{"formula": "Pca2₁ ZrO2 with 3.12% Mg on cation sites, compensated by vacancies on 1.56% of O sites", "case": "(001) film, εxx = εyy = -2%, single SQS cell (Zr31MgO63)", "xc": "r2SCAN+rVV10", "volume per cation [Å³]": 32.98, "⟨δ_polar⟩ of the anions from fluorite sites [Å]": 0.290, "half the trace of the in-plane stress tensor (tensile positive) [GPa]": -9.4}
{"formula": "Gd,Ta-codoped polar orthorhombic HfO2 (Pca2₁) with 12.5% Gd and 12.5% Ta on the cation sites", "case": "zero external stress, random alloy modelled by one Hf24Gd4Ta4O64 SQS", "xc": "r2SCAN+rVV10", "volume per cation [Å³]": 33.73, "⟨δ_polar⟩ of the anions from fluorite sites [Å]": 0.286}
{"formula": "AlN in the flat-layer P6_3/mmc-type hexagonal structure (planarity imposed), with Mg on 16.7% and Ta on 8.33% of cation sites", "case": "zero external stress, random alloy modelled by one Al36Mg8Ta4N48 SQS", "xc": "r2SCAN+rVV10", "volume per cation [Å³]": 20.56, "axial ratio c/a": 1.243}
{"formula": "(Zn, Ti)-codoped w-GaN with Zn on 16.7% and Ti on 16.7% of cation sites", "case": "stress-free, single Ga32Zn8Ti8N48 special quasirandom structure, lowest-barrier path found without constraints for polarization reversal in 48 formula units", "xc": "r2SCAN+rVV10", "average volume per cation in the transition-state structure [Å³]": 23.64, "lattice parameter ratio c/a of the transition-state structure": 1.629, "computed bandgap energy (at the transition state) [eV]": 1.61}
{"formula": "monoclinic (P21/c) ZrO2 with Be on 3.12% of the cation sites and compensating vacancies on 1.56% of the O sites", "case": "clamped to the polar phase's (001) plane at +2% biaxial strain, in its own lowest orientation, one quasi-random Zr31BeO63 cell", "xc": "r2SCAN+rVV10", "volume per cation [Å³]": 35.24, "half the trace of the in-plane stress tensor (tensile positive) [GPa]": 0.9}
{"formula": "wurtzite Ga0.75Sc0.25N with 16.7% Y on the cation sublattice", "case": "zero external stress, random alloy modelled by one Ga28Sc12Y8N48 SQS", "xc": "r2SCAN+rVV10", "volume per cation [Å³]": 25.88, "axial ratio c/a": 1.531, "mean dimensionless internal parameter, u": 0.3953}
{"formula": "Gd,Nb-codoped polar orthorhombic ZrO2 (Pca2₁) with 6.25% Gd and 6.25% Nb on the cation sites", "case": "stress-free, single Zr28Gd2Nb2O64 special quasirandom structure, lowest-barrier path found without constraints for polarization reversal in 32 formula units", "xc": "r2SCAN+rVV10", "remark": "4f levels left out", "average volume per cation in the transition-state structure [Å³]": 34.29, "computed bandgap energy (at the transition state) [eV]": 3.76}
{"formula": "Er-doped rocksalt GaN with 41.7% of the cation sites substituted", "case": "zero external stress, random alloy modelled by one Ga28Er20N48 SQS", "xc": "r2SCAN+rVV10", "volume per cation [Å³]": 23.85}
{"formula": "polar orthorhombic (Pca21) ZrO2 with Mg on 9.38% of the cation sites and compensating vacancies on 4.69% of the O sites", "case": "stress-free, one quasi-random Zr29Mg3O61 cell, uniform polarization reversal through the tetragonal structure", "xc": "r2SCAN+rVV10", "remark": "a more distorted form of the stress-free polar phase is lower", "average volume per cation in the transition-state structure [Å³]": 33.60, "computed bandgap energy (at the transition state) [eV]": 4.04}
{"formula": "tetragonal (P42/nmc) HfO2 with Nd on 6.25% of the cation sites and compensating vacancies on 1.56% of the O sites", "case": "clamped to the polar phase's (111) plane at +2% biaxial strain, in its own lowest orientation, one quasi-random Hf30Nd2O63 cell", "xc": "r2SCAN+rVV10", "remark": "the tetragonal cell is distorted, and is tetragonal only on average", "volume per cation [Å³]": 34.09, "half the trace of the in-plane stress tensor (tensile positive) [GPa]": 2.6}
{"formula": "antipolar orthorhombic (Pbca) ZrO2 doped with 6.25 cat.% Te", "case": "zero external stress, random alloy modelled by one Zr30Te2O64 SQS", "xc": "r2SCAN+rVV10", "volume per cation [Å³]": 34.01}
{"formula": "rock salt AlN with Ca on 4.17% of the cation sites and Ti on 4.17% of the cation sites", "case": "stress-free, one quasi-random Al44Ca2Ti2N48 cell", "xc": "r2SCAN+rVV10", "volume per cation [Å³]": 17.04}
{"formula": "polar orthorhombic (Pca2_1) Hf0.5Zr0.5O2, Gd on 6.25% of cation sites, Ti on 3.12% of cation sites, compensating O vacancies on 1.56% of O sites", "case": "zero external stress, one special quasi-random Zr15Hf14Gd2TiO63 cell, domain-wall-free switching with interchange of the spacer and polar layers", "xc": "r2SCAN+rVV10", "remark": "4f levels left out", "average volume per cation in the transition-state structure [Å³]": 33.78, "computed bandgap energy (at the transition state) [eV]": 3.18}
{"formula": "sphalerite-type Al0.67Sc0.33N with La occupying 4.17% of the cation sublattice", "case": "zero external stress, random alloy modelled by one Al30Sc16La2N48 SQS", "xc": "r2SCAN+rVV10", "volume per cation [Å³]": 24.01}
{"formula": "polar orthorhombic (Pca21) ZrO2 with Y on 6.25% of the cation sites and Ta on 6.25% of the cation sites", "case": "(001) film at 0% biaxial strain, one quasi-random Zr28Y2Ta2O64 cell, uniform polarization reversal with the polar and spacer layers swapping roles", "xc": "r2SCAN+rVV10", "average volume per cation in the transition-state structure [Å³]": 34.09, "computed bandgap energy (at the transition state) [eV]": 4.40}
{"formula": "Pca2₁ Hf0.5Zr0.5O2 with 6.25% Ga on cation sites, compensated by vacancies on 1.56% of O sites", "case": "+1% biaxial strain relative to the polar phase's (111) plane, lowest-energy orientation for this phase, one Hf15Zr15Ga2O63 SQS cell", "xc": "r2SCAN+rVV10", "volume per cation [Å³]": 33.67, "half the trace of the in-plane stress tensor (tensile positive) [GPa]": 2.8}
{"formula": "Sn-doped polar orthorhombic HfO2 (Pca2₁) with Sn on 12.5% of cation sites", "case": "zero external stress, random alloy modelled by one Hf28Sn4O64 SQS", "xc": "r2SCAN+rVV10", "volume per cation [Å³]": 33.16, "⟨δ_polar⟩ of the anions from fluorite sites [Å]": 0.273}
{"formula": "layered hexagonal GaN alloyed with In (33.3% of the cation sublattice), flat layers imposed", "case": "εxx = εyy = -2% referred to the wurtzite phase's (0001) plane, one SQS realization, Ga32In16N48", "xc": "r2SCAN+rVV10", "volume per cation [Å³]": 26.09, "axial ratio c/a": 1.789, "half the trace of the in-plane stress tensor (tensile positive) [GPa]": -15.5}
{"formula": "Pca2₁ Hf0.5Zr0.5O2 with 6.25% Y on cation sites, compensated by vacancies on 1.56% of O sites", "case": "ε = +2% (biaxial), (001) film, Hf15Zr15Y2O63 SQS supercell, uniform P reversal, oxygen moving across the cation planes via a Pbcm structure", "xc": "r2SCAN+rVV10", "average volume per cation in the transition-state structure [Å³]": 33.73, "computed bandgap energy (at the transition state) [eV]": 3.58}
{"formula": "polar Pca2₁ ZrO2 with anion-site N at 6.25% and charge-compensating O vacancies at 3.12% of the O sites", "case": "fully relaxed Zr32O58N4 supercell", "xc": "r2SCAN+rVV10", "remark": "the polar phase is strongly distorted; a more distorted form of the stress-free polar phase is lower", "volume per cation [Å³]": 33.92, "⟨δ_polar⟩ of the anions from fluorite sites [Å]": 0.220}
{"formula": "w-GaN", "case": "(0001) film with εxx = εyy = 0% in the film plane, all dipoles reversed together via the layered hexagonal structure", "xc": "r2SCAN+rVV10", "average volume per cation in the transition-state structure [Å³]": 22.08, "lattice parameter ratio c/a of the transition-state structure": 1.590, "computed bandgap energy (at the transition state) [eV]": 2.45}
{"formula": "polar orthorhombic (Pca2_1) ZrO2, La on 6.25% of cation sites, Ga on 6.25% of cation sites, compensating O vacancies on 3.12% of O sites", "case": "zero external stress, random alloy modelled by one Zr28La2Ga2O62 SQS", "xc": "r2SCAN+rVV10", "remark": "the polar phase is strongly distorted", "volume per cation [Å³]": 34.43, "⟨δ_polar⟩ of the anions from fluorite sites [Å]": 0.171}
{"formula": "Pca2₁ ZrO2 with 6.25% Al on cation sites, compensated by vacancies on 1.56% of O sites", "case": "Zr30Al2O63 SQS (one configuration), (001) film strained biaxially by -2%, collective polarization reversal, o-t-o path", "xc": "r2SCAN+rVV10", "average volume per cation in the transition-state structure [Å³]": 32.75, "computed bandgap energy (at the transition state) [eV]": 4.00}
{"formula": "non-polar orthorhombic (Pbcn) HfO2 with Al on 12.5% of the cation sites and compensating vacancies on 3.12% of the O sites, with the dopants clustered on neighbouring sites", "case": "fully relaxed Hf28Al4O62 supercell", "xc": "r2SCAN+rVV10", "volume per cation [Å³]": 35.13}
{"formula": "layered hexagonal (held flat) Al0.67Sc0.33N with La on 16.7% of the cation sites", "case": "clamped to the wurtzite phase's (0001) plane at -2% biaxial strain, one quasi-random Al24Sc16La8N48 cell", "xc": "r2SCAN+rVV10", "volume per cation [Å³]": 24.37, "axial ratio c/a": 1.499, "half the trace of the in-plane stress tensor (tensile positive) [GPa]": -18.0}
{"formula": "layered hexagonal GaN alloyed with B (4.17% of the cation sublattice), flat layers imposed", "case": "εxx = εyy = +1% referred to the wurtzite phase's (0001) plane, one SQS realization, Ga46B2N48", "xc": "r2SCAN+rVV10", "volume per cation [Å³]": 22.11, "axial ratio c/a": 1.584, "half the trace of the in-plane stress tensor (tensile positive) [GPa]": -10.5}
{"formula": "layered hexagonal Al0.83Sc0.17N alloyed with Gd (2.08% of the cation sublattice), flat layers imposed", "case": "zero external stress, random alloy modelled by one Al39Sc8GdN48 SQS", "xc": "r2SCAN+rVV10", "volume per cation [Å³]": 20.94, "axial ratio c/a": 1.255}
{"formula": "antipolar orthorhombic (Pbca) Hf0.5Zr0.5O2 doped with 6.25 cat.% Ce", "case": "-2% biaxial strain relative to the polar phase's (001) plane, lowest-energy orientation for this phase, one Hf15Zr15Ce2O64 SQS cell", "xc": "r2SCAN+rVV10", "volume per cation [Å³]": 33.76, "half the trace of the in-plane stress tensor (tensile positive) [GPa]": 0.1}
{"formula": "lutetium-doped tetragonal ZrO2 (space group P42/nmc) with Lu on 6.25% of its cation sites and compensating vacancies on 1.56% of its O sites", "case": "zero external stress, random alloy modelled by one Zr30Lu2O63 SQS", "xc": "r2SCAN+rVV10", "volume per cation [Å³]": 33.58}
{"formula": "wurtzite ZnO with Mg on 33.3% of the cation sites", "case": "(0001) film at +2% biaxial strain, one quasi-random Zn32Mg16O48 cell", "xc": "r2SCAN+rVV10", "volume per cation [Å³]": 23.77, "axial ratio c/a": 1.523, "mean dimensionless internal parameter, u": 0.3954, "half the trace of the in-plane stress tensor (tensile positive) [GPa]": 3.8}
{"formula": "Pca2₁ ZrO2 with 6.25% Gd on cation sites, compensated by vacancies on 1.56% of O sites", "case": "(001) film, εxx = εyy = +1%, single SQS cell (Zr30Gd2O63), lowest unconstrained switching pathway found, 32 f.u. switched", "xc": "r2SCAN+rVV10", "remark": "4f levels left out", "average volume per cation in the transition-state structure [Å³]": 34.88, "computed bandgap energy (at the transition state) [eV]": 4.37}
{"formula": "Pca2₁ HfO2 with 6.25% Dy on cation sites, compensated by vacancies on 1.56% of O sites", "case": "σ = 0, Hf30Dy2O63 SQS (one configuration), homogeneous P reversal through Pbcm, O anions traversing the metal planes", "xc": "r2SCAN+rVV10", "remark": "4f levels left out", "average volume per cation in the transition-state structure [Å³]": 32.79, "computed bandgap energy (at the transition state) [eV]": 3.76}